Simulation summary

1. lithium osmate (LiOsO₃) [R3̄c, rhombohedral], +1.5% biaxial strain in the (10-10) plane: DFT (PBE) volume 10 Å³/atom
2. Ta₂ScYO₈ [P2, monoclinic]: DFT (PBEsol) volume 12 Å³/atom